First-principles data

r2SCAN+rVV10 run on NaAg3Si2O6 (Pca21) finished: bulk modulus = 93 GPa